First-principles data

MgSnS₂ (P6₃mc) by r²SCAN+rVV10 -> CBM effective mass 0.43 m₀
CuAu-ordered GaAlN₂, under 4 GPa pressure by PBEsol -> CBM effective mass 0.27 m₀
In₂GaAl₃P₆ (P4̄m2) by LDA (remark: doubtful) -> CBM effective mass 0.35 m₀
Be₂Zn₂TeS₃ (Pm) by SG4 -> CBM effective mass 0.32 m₀
Ca₄SbCl₅ (Immm) by BLYP (remark: doubtful) -> CBM effective mass 0.52 m₀
In2As2STe5 (R3m) by r2SCAN (remark: doubtful: the gap is so narrow that the bands may be inverted) -> CBM effective mass 0.19 m₀
RbIrS2 (R3m) by TASK -> CBM effective mass 0.55 m₀
ZnB₂O₄ (Cccm) by PBEsol -> CBM effective mass 0.53 m₀
SrPbTeO₆ (P312) by r²SCAN+rVV10 -> CBM effective mass 0.43 m₀
CsRbHCl (R3m) by r2SCAN -> CBM effective mass 0.52 m₀
BaCa₃Se₄ (P6₃/mmc) by r2SCAN -> CBM effective mass 0.54 m₀
CuCdGaS₃ (Cm) by HLE16 -> CBM effective mass 0.27 m₀
Mg₂GeO₄ (I4̄2d) by AM05 -> CBM effective mass 0.36 m₀
RaPdBr6 (R-3m) by r2SCAN (remark: doubtful) -> CBM effective mass 0.33 m₀
BaMg₂SeS₂ (Immm) by GLLB-SC -> CBM effective mass 0.44 m₀
Cd₆SeTe₅ (P4̄m2) by optB86b-vdW -> CBM effective mass 0.05 m₀
Sc₃BiSe₄Te₂ (Cm) by rVV10 -> CBM effective mass 0.68 m₀
Ge₂NiF₆ (P3̄) by LDA -> CBM effective mass 2.18 m₀
CsRbNaAlH6 (F-43m) by PBEsol -> CBM effective mass 0.38 m₀
Ca₄GeSe₅ (I4) by LDA (remark: doubtful) -> CBM effective mass 0.40 m₀
BaSr₂CaTe₄ (P2/m) by PBEsol (remark: doubtful) -> CBM effective mass 0.34 m₀
NaTlS (P3m1) by PBEsol+D3 -> CBM effective mass 0.38 m₀
Sr₂YAgTe₄ (P2/m) by r2SCAN -> CBM effective mass 0.40 m₀
Na₂TaNbO₆ (Imm2) by SOGGA -> CBM effective mass 0.45 m₀